hybrid DFT (HSE06) run on GaN (gallium mononitride), complex of iron incorporated on the gallium sublattice and arsenic incorporated on the nitrogen sublattice, charge +1, spin 2, about C3v symmetry, nucleus: N with 1 Fe at 1.91 Å and 3 Ga at 1.95 to 1.98 Å, 1.91 Å from the atom with the most spin, mean of 3 alike (remark: may be spin-contaminated) finished: isotropic ¹⁴N hyperfine coupling a = 3.77 MHz, axial ¹⁴N hyperfine coupling b (A∥ = a + 2b) = 0.78 MHz, net spin on the atom (in its Voronoi cell) = 0.127 electrons, net s spin on the atom (in its PAW sphere) = 0.006 electrons, net p spin on the atom (in its PAW sphere) = 0.074 electrons
PBEsol on HSE06 geometries run on wurtzite AlN (P63mc), Li on Al's site next to S on N's site, charge 0, spin 1/2, about Cs symmetry, nucleus: N with 4 Al at 1.89 to 1.90 Å, 2.88 Å from the atom with the most spin finished: isotropic ¹⁴N hyperfine coupling a = 1.64 MHz, axial ¹⁴N hyperfine coupling b (A∥ = a + 2b) = 2.34 MHz, quadrupole coupling eQVzz/h of ¹⁴N = 0.16 MHz, net spin on the atom (in its Voronoi cell) = 0.043 electrons
DD-PBE0 on HSE06 geometries run on c-boron nitride, complex of magnesium incorporated on the boron sublattice and magnesium incorporated on the boron sublattice, charge 0, spin 1, about C2v symmetry, nucleus: N with 3 B at 1.51 to 1.53 Å and 1 Mg at 1.84 Å, 2.75 Å from the atom with the most spin, mean of 2 alike (remark: probably depends on the cell's size) finished: isotropic ¹⁴N hyperfine coupling a = 2.99 MHz, axial ¹⁴N hyperfine coupling b (A∥ = a + 2b) = 3.68 MHz, quadrupole coupling eQVzz/h of ¹⁴N = -2.23 MHz, net spin on the atom (in its Voronoi cell) = 0.128 electrons
hybrid DFT (HSE06) run on monoclinic HfO2 (P21/c), N on O's site next to Ta on Hf's site, charge +1, spin 1/2, on the O site with 3 Hf at a mean 2.08 Å, about C1 symmetry, nucleus: N with 1 Ta at 2.02 Å and 2 Hf at 2.16 to 2.22 Å, part of the defect and with the most spin (remark: this charge is never the stable one) finished: isotropic ¹⁴N hyperfine coupling a = 19.0 MHz, axial ¹⁴N hyperfine coupling b (A∥ = a + 2b) = 36.3 MHz, quadrupole coupling eQVzz/h of ¹⁴N = 6.21 MHz, field-gradient asymmetry η = 0.15, net spin on the atom (in its Voronoi cell) = 0.835 electrons, net s spin on the atom (in its PAW sphere) = 0.017 electrons
PBEsol on HSE06 geometries run on m-zirconium(IV) oxide, complex of a fluorine interstitial and nitrogen incorporated on the oxygen sublattice, charge -1, spin 1/2, on the O site with 3 Zr at a mean 2.09 Å, about C1 symmetry, nucleus: N with 3 Zr at 2.12 to 2.18 Å and 1 F at 2.16 Å, part of the defect and with the most spin (remark: this charge is never the stable one) finished: isotropic ¹⁴N hyperfine coupling a = 20.5 MHz, axial ¹⁴N hyperfine coupling b (A∥ = a + 2b) = 33.3 MHz, quadrupole coupling eQVzz/h of ¹⁴N = 4.96 MHz, net spin on the atom (in its Voronoi cell) = 0.722 electrons
hybrid DFT (HSE06) run on β-Si3N4 (P63/m), B on Si's site next to Mg on Si's site, charge 0, spin 1/2, about C1 symmetry, nucleus: N with 1 N at 1.44 Å, 1 Si at 1.85 Å and 1 Mg at 2.06 Å, with the most spin finished: isotropic ¹⁴N hyperfine coupling a = 35.7 MHz, axial ¹⁴N hyperfine coupling b (A∥ = a + 2b) = 38.7 MHz, quadrupole coupling eQVzz/h of ¹⁴N = -6.14 MHz, field-gradient asymmetry η = 0.31, net spin on the atom (in its Voronoi cell) = 0.737 electrons, net s spin on the atom (in its PAW sphere) = 0.022 electrons